At the DFT (PBE) level, BaPbSn2O6 (Amm2) (-1% biaxial strain in the (001) plane) shows a calculated E$_g$ (direct) of 1.766 eV.